First-principles data

Compound; Symmetry; Case; Functional; Energy of formation [eV]
Al1 C2 Ta2 Ti1; P6_3/mmc; neutral V_C defect, 48-atom cell, from the pure elements; r²SCAN+SOC; 2.14